First-principles data

Compound & Symmetry & Method & Result \\
\hline
Sr2MnSi2O7 melilite & - & r2SCAN+U & single-crystal elastic constant C11 145 GPa; single-crystal elastic constant C12 82.3 GPa; single-crystal elastic constant C13 57.6 GPa; single-crystal elastic constant C33 139 GPa; single-crystal elastic constant C44 35.4 GPa; single-crystal elastic constant C66 48.0 GPa \\
Rb2KAsBr6 & Fm-3m, cubic & r2SCAN+rVV10 & volume 36.1 Å^3/atom \\
Sr8In2Ge & C2/m, monoclinic & r2SCAN meta-GGA & occupation n_4p per Ge atom 4.2; occupied Ge 4p band centre relative to E_F -1.56 eV \\
BP2H5 & P1, triclinic & HSE06 hybrid DFT & calculated E_g 4.04 eV \\
AuTaS2 & P6_3/mmc, hexagonal & r2SCAN meta-GGA & D(E_F) with spin-orbit interaction 0.10 per eV per atom \\
Ca2RuN2 & C2/m & r2SCAN meta-GGA & occupation n_4d per Ru atom 6.8; occupied Ru 4d band centre relative to E_F -3.23 eV; occupation n_2p per N atom 4.4; occupied N 2p band centre relative to E_F -3.92 eV \\
Co3AlSi5 & C2/c, monoclinic & r2SCAN meta-GGA & maximum ρλ over the transport axes 13.1 ×10⁻¹⁶ Ω m² \\
NaSnMoF6 & P-31c, trigonal & r2SCAN+U & magnetic polarization J 0.25 T \\
SrCaAgZn & F-43m, cubic & r2SCAN meta-GGA & unscreened plasma energy of the conduction electrons 5.34 eV; position of the lowest plasmon resonance 4.21 eV; width of the transparency window above the plasmon 0.00 eV; plasmonic quality factor −ε_1/ε_2 at 633 nm 0.77; solar energy absorption of an opaque layer 32 %; T_vis of a 10 nm film 53 % \\
ordered Ba0.25Ca0.75S & P6_3/mmc, hexagonal & r2SCAN+rVV10 & ΔE(VB1–VB2) 0.10 eV \\
LaCuNb2O7Br & P4/mmm & r2SCAN meta-GGA & Nb–O nearest-neighbor distance 1.78 Å; Cu–O nearest-neighbor distance 1.83 Å; La–O nearest-neighbor distance 2.66 Å; Cu–Br nearest-neighbor distance 2.75 Å \\
Sr6RhRu2O12 & C2/m, monoclinic & r2SCAN meta-GGA & occupation n_4d per Rh atom 7.1; occupied Rh 4d band centre relative to E_F -3.38 eV; occupation n_4d per Ru atom 5.8; occupied Ru 4d band centre relative to E_F -4.63 eV; occupation n_2p per O atom 5.1; occupied O 2p band centre relative to E_F -3.78 eV \\
Ti2Ni2Pt & P4/mbm, tetragonal & r2SCAN meta-GGA & σ_abs/V for a small spherical nanoparticle in water at λ = 400–700 nm 9.1 μm²/μm³; σ_abs/V for a small spherical nanoparticle in water at λ = 700–1350 nm 4.4 μm²/μm³ \\
KLiInF5 & C2/c, monoclinic & r2SCAN meta-GGA & Li–F nearest-neighbor distance 1.89 Å; In–F nearest-neighbor distance 2.07 Å; K–F nearest-neighbor distance 2.58 Å \\
HgOsCl6 & C2/c, monoclinic & r2SCAN+rVV10 & mean Hg Bader volume 23.4 Å3; mean Os Bader volume 13.5 Å3; mean Cl Bader volume 28.0 Å3 \\
Rb2Mo3As3 & P-6m2, hexagonal & r2SCAN+rVV10 & Mo-4d N(E_F) per eV per Mo atom 0.54; As-4s N(E_F) per eV per As atom 0.008; As-4p N(E_F) per eV per As atom 0.31 \\
Ag3Au12Al & P4/mmm, tetragonal & r2SCAN meta-GGA & σ_abs/V for a small spherical nanoparticle in water at λ = 400–700 nm 30 μm²/μm³; σ_abs/V for a small spherical nanoparticle in water at λ = 700–1350 nm 1.2 μm²/μm³ \\
Zr3Fe & Pnma, orthorhombic & r2SCAN meta-GGA & maximum spin moment within an atomic sphere 0.95 μB \\
BiHP4O12 & P-1, triclinic & r2SCAN meta-GGA & heat of formation -2.10 eV atom⁻¹ \\
Tl4CaMn3F12 & Im-3m, cubic & HSE06 hybrid DFT & calculated SOC-corrected band gap 3.84 eV \\
BaZn(SeO3)2 & P2_1/c, monoclinic & r2SCAN shifted to the HSE06 gap & direct absorption onset at α = 1 μm⁻¹ 5.37 eV; calculated energy difference ΔE (absorption onset minus band gap) 0.13 eV; direct absorption onset at α = 10 μm⁻¹ 5.68 eV; linear absorption coefficient (direct transitions, 589 nm) 0.00 per μm; ideal solar cell efficiency for a 0.5 μm thick absorber with direct absorption only 0.0 % \\
Cu3Co3Te2O12 & I2_13, cubic & r2SCAN+U & calculated direct gap E_g^dir 1.68 eV; calculated SOC-corrected band gap 1.66 eV \\
CaZnP & C2/m, monoclinic & r2SCAN shifted to the HSE06 gap & calculated energy difference ΔE (absorption onset minus band gap) 0.37 eV; direct absorption onset at α = 10 μm⁻¹ 2.27 eV; linear absorption coefficient (direct transitions, 589 nm) 3.1 per μm; ideal solar cell efficiency for a 0.5 μm thick absorber with direct absorption only 22.6 % \\
ScHfAu & P4mm, tetragonal & r2SCAN meta-GGA & DOS at the Fermi level 0.70 per eV per atom \\